Crystal  Case  Theory  Remark  Result
hydroxylated α-Al2O3(0001), with 15.3 bridging OH per nm²  C atom (in a molecule with no bond to the surface; bonded to H, 2 C and Zr; one of 5 alike) of intact adsorbed ZrCp(NMe2)3, coverage 0.73 per nm²  HSE06 ΔSCF on r2SCAN+rVV10 geometries  not checked against measurements  C 1s CLS vs. gaseous ZrCp(NMe2)3 (C bonded to H, 2 C and Zr) -0.98 eV
a-SiO2 (4.1 OH/nm²)  C atom (in a molecule with no bond to the surface; bonded to 3 F and C; one of 2 alike) of intact adsorbed hexafluoroacetylacetone (enol), adsorption density 0.69 nm⁻²  HSE06 ΔSCF on r2SCAN+rVV10 geometries  not checked against measurements; one small patch, and a learned potential made the glass; the surface is metastable, as it has a lower form  C 1s core-level shift relative to C bonded to 3 F and C in gas-phase Hhfac, averaged over 2 such atoms -0.56 eV
bare Ru(0001)  C atom (in CH3; bonded to 3 H, and to 3 Ru of the surface; one of 3 alike) of the adsorbed product of the step AlMe2* → AlMe* + Me* (earlier: AlMe3 monomer dissociates at its bond to Me), coverage 0.99 per nm²  r2SCAN ΔSCF on r2SCAN+rVV10 geometries  not checked against measurements; one Me had left the Al atom beforehand, which the equation doesn't show; the product may have lower forms  C 1s CLS (reference: C bonded to 3 H and Al in TMAl gas, WF of the adsorbate-free surface added) -0.18 eV; initial-state part of the C 1s shift (relative to C bonded to 3 H and Al in gaseous AlMe3, after adding the adsorbate-free surface's work function) 3.09 eV; final-state (screening) part of the C 1s shift (relative to C bonded to 3 H and Al in gaseous AlMe3, after adding the adsorbate-free surface's work function) -3.27 eV
hydroxylated monoclinic HfO2(-111) surface (2.3 terminal OH/nm², 2.3 bridging OH/nm²)  C atom (bonded to H and 2 C; one of 3 alike) of intact adsorbed pyridine, adsorption density 0.76 nm⁻²  HSE06 ΔSCF on r2SCAN+rVV10 geometries  not checked against measurements  C 1s XPS binding-energy shift relative to C bonded to H and 2 C in pyridine vapour, averaged over 3 such atoms 0.00 eV